Crystal	Symmetry	Case	Method	Remark	Result	lab value
SrMg2Ag9	#12	-	DFT-PBEsol	-	D(E) averaged from about 0.4 eV below to about 0.4 eV above EF 0.336 states/eV per atom	-
Mg2Au9(0 0 1) surface	#12	d_slab = 6.2 Å	DFT-HSE06	-	D(E) averaged from about 0.2 eV below to about 0.2 eV above EF 0.275 states/eV per atom	-
TiPdNiAu(1 0 0) surface	#119	d_slab = 11.5 Å	optB86b-vdW	-	D(E) averaged from about 0.2 eV below to about 0.2 eV above EF 0.712 states/eV per atom	-
PbTe(11-20) surface	#194	d_slab = 13.5 Å	DFT (LDA)	-	calculated energy gap 0.51 eV	bulk PbTe (Fm-3m): band gap 0.31 eV (direct)
HfNb2Si2	P4/mbm	-	r²SCAN+SOC	doubtful: it includes the strain energy of another functional's geometry	formation enthalpy -0.81 eV per atom	-
TiPtAu	I4mm	(110) surface, 7.1 Å film	DFT-HSE06	-	vacuum work function 4.78 eV	-
TiS2	#141	manganese replacing titanium, 1 out of 8	WC	-	total spin magnetic moment of the cell 2.958 μ_B; maximum site-projected spin moment 2.618 μ_B	-
FePt2Ni	P4/mmm	Co substituting for Fe, 25% Co	optB86b-vdW	-	D(E) averaged from about 0.4 eV below to about 0.4 eV above EF 1.079 states/eV per atom; spin polarization near EF -48.54 %; total spin magnetic moment of the cell 17.21 μ_B; maximum site-projected spin moment 3.053 μ_B	-
Cu4Hg2Si2Te5S3	P1	-	DFT-HSE06	-	D_calc 5.958 g/cm^3; mean NN distance 2.369 Å; lattice parameter along the a axis 6.801 Å; b-axis lattice constant 6.989 Å; lattice parameter c 8.477 Å; average nearest-neighbor distance around S (CN = 4) 2.460 Å	-
Ti2Ni2AlBi	#122	-	SOGGA	-	CBM effective mass 0.69 m_e	-
Y2CuGa	-	(110) surface slab, around 7 angstroms thick, outermost gallium swapped out for aluminum	rev-vdW-DF2	-	D(E) averaged from about 0.2 eV below to about 0.2 eV above EF 0.734 states/eV per atom	-
TaNbWMo(1 1 0) surface	#99	d_slab = 11.3 Å	r²SCAN+SOC	doubtful: it includes the strain energy of another functional's geometry	surface energy γ 2.90 J/m²	-
LaGa3	#12	-	HSEsol	-	calculated energy gap 0.00 eV	-
MgCd3Ti4N8	#1	-	DFT-PBEsol	-	direction-averaged hole mass mh (harmonic mean) 1.398 m_e	-
Ti4MnRh3	P4/mmm	-	PET-OMat-S (machine-learned potential)	without LO-TO splitting	highest-frequency Γ mode without LO–TO splitting 329 cm^-1	-
double perovskite Ba2FeWO6	#225	gold replacing iron, 1 out of 4	WC	doubtful	spin polarization near EF -81.38 %	-
Nb3WSi2C6	#156	neutral vacant carbon site (site 1 of 6), relative to the pure elements, supercell of 36 atoms	DFT-PBEsol	-	E_form 1.38 eV	-
MgSc2Al9	#123	neutral aluminum antisite on the magnesium site, supercell size: 48 atoms	DFT-PBEsol	-	D(E) averaged from about 0.4 eV below to about 0.4 eV above EF 0.394 states/eV per atom	-
Lu3Sc3Se4S4	P-1	-	DFT-PBEsol	-	D(E) averaged from about 0.4 eV below to about 0.4 eV above EF 0.270 states/eV per atom; formation energy referenced to the C2/m phases of Sc3Se2S2 and Lu3Se2S2 6.753 meV per atom	-
Sc2S	#186	selenium replacing sulfur, 1 out of 8	DFT-r2SCAN	-	lattice parameter along the a axis 3.556 Å; lattice parameter c 11.49 Å; mean distance between the dopant and its 6 nearest neighbours 2.651 Å; change in average atomic volume 1.275 %	-
Fe4Co4Ni5	#87	-	PBEsol+DMFT	-	calculated energy gap 0.00 eV	-
InSiTe3	P-31m	Lu substituting for In, 1 in 6	optB88-vdW	doubtful: it includes the strain energy of another functional's geometry	substitution energy -2.52 eV	-
Nb3Te4	P63/m	Mn substituting for Nb, 1 in 18	HSE12	-	total spin magnetic moment of the cell 4.794 μ_B; maximum site-projected spin moment 4.475 μ_B	-
Zr6IrSb2	#157	neutral vacant antimony site, relative to the pure elements, supercell of 27 atoms	SevenNet-0 (machine-learned potential)	-	E_form 3.16 eV	-